SrIrCuZn in R3m, neutral Ir on the Zn site, 32-atom cell | r²SCAN | mean density of states in a window of roughly ±0.4 eV centred on EF: 0.460 states/eV per atom
(1 1 0) Sr8Ca surface in I4/mmm, 17.6 Å film | GGA-PBEsol | vacuum work function: 2.55 eV
(1 1 0) MoPt2SiGe2 surface in Pmc2_1, 9.9 Å film | HISS (remark: doubtful: it includes the strain energy of another functional's geometry) | specific surface energy: 2.00 J/m2
PtCuAl, (110) film, about 8 Å thick, with Co for the outermost Cu | DFT-LDA | vacuum work function: 4.97 eV
Ba6Pt2Au in P-31m, (10-10) surface, 6.8 Å film | HSE | vacuum work function: 2.21 eV
Hf2Se3Te in Pm, neutral Se on the Te site, 24-atom cell | evGW0@r2SCAN | calculated widest DOS gap near the Fermi level EF: 0.806 eV | calculated HOMO-LUMO gap: 0.806 eV
Sc4ZrO in P-1, neutral He interstitial defect, 36-atom cell | GGA-PBEsol | mean density of states in a window of roughly ±0.4 eV centred on EF: 1.098 states/eV per atom
(1 1 0) IrCuO4 surface in I4_1md, 6.6 Å film | GGA-PBEsol | mean density of states in a window of roughly ±0.2 eV centred on EF: 0.671 states/eV per atom